First-principles data

Task: estimate the r2SCAN+rVV10 with HSE06 band edges result for a Sn-on-In substitution (Sn_In) in wurtzite AsIn (in the growth regime where the defect forms most readily).
Answer: formation energy in the +1 charge state with the Fermi level at the valence band maximum -0.40 eV and formation energy in the 0 charge state with the Fermi level at the valence band maximum 0.06 eV

Task: estimate the r2SCAN with HSE06 band edges result for an Al-on-Mg substitution (Al_Mg) in FMgSbSr (No. 129) (in the growth regime where the defect forms most readily).
Answer: formation energy in the +1 charge state with the Fermi level at the valence band maximum -0.86 eV and formation energy in the 0 charge state with the Fermi level at the valence band maximum 0.80 eV

Task: estimate the r2SCAN+rVV10 with HSE06 band edges result for thulium on the gallium site in ordered Ga0.2Al0.8Sb (Imm2, No. 44) (defect formation energy minimized over growth conditions).
Answer: formation energy in the 0 charge state with the Fermi level at the valence band maximum 1.95 eV, formation energy in the -1 charge state with the Fermi level at the valence band maximum 3.84 eV, formation energy in the -2 charge state with the Fermi level at the valence band maximum 5.56 eV and formation energy in the -3 charge state with the Fermi level at the valence band maximum 7.38 eV

Task: estimate the r2SCAN with HSE06 band edges result for a native O interstitial (O_i) in FO17Pr5Se3Si2 (No. 2) (in the growth regime where the defect forms most readily) (remark: further charges may be stable).
Answer: formation energy in the 0 charge state with the Fermi level at the valence band maximum 1.19 eV and formation energy in the -2 charge state with the Fermi level at the valence band maximum 7.30 eV

Q: What does r2SCAN+rVV10 with HSE06 band edges give for a Fe-on-Cd substitution (Fe_Cd) in Cd2SSe (No. 115) (in the growth regime where the defect forms most readily)?
A: The formation energy in the +1 charge state with the Fermi level at the valence band maximum is -0.54 eV, the formation energy in the 0 charge state with the Fermi level at the valence band maximum is 0.40 eV and the formation energy in the -1 charge state with the Fermi level at the valence band maximum is 2.84 eV.

Task: estimate the r2SCAN with HSE06 band edges result for a Cl-on-O substitution (Cl_O) in O4Y2 (No. 12) (4i site, fractional coordinates 0.41, 0, 0.56, in equilibrium with the competing phases the host would decompose into).
Answer: formation energy in the +1 charge state with the Fermi level at the valence band maximum 1.60 eV, formation energy in the 0 charge state with the Fermi level at the valence band maximum 3.68 eV and formation energy in the -1 charge state with the Fermi level at the valence band maximum 6.29 eV

Task: estimate the r2SCAN with HSE06 band edges result for a native Si interstitial (Si_i) in La2O7Si2 (No. 1) (in the growth regime where the defect forms most readily) (remark: further charges may be stable).
Answer: formation energy in the +4 charge state with the Fermi level at the valence band maximum -11.05 eV, formation energy in the +3 charge state with the Fermi level at the valence band maximum -7.04 eV, formation energy in the +2 charge state with the Fermi level at the valence band maximum -4.14 eV, formation energy in the +1 charge state with the Fermi level at the valence band maximum 0.41 eV and formation energy in the 0 charge state with the Fermi level at the valence band maximum 5.08 eV

Q: What does r2SCAN with HSE06 band edges give for La on Ta's site in Ba2LaTaO6 (C2/m) (in the growth that favours it most) (remark: further charges may be stable)?
A: The formation energy in the -1 charge state with the Fermi level at the valence band maximum is 4.31 eV and the formation energy in the -2 charge state with the Fermi level at the valence band maximum is 5.66 eV.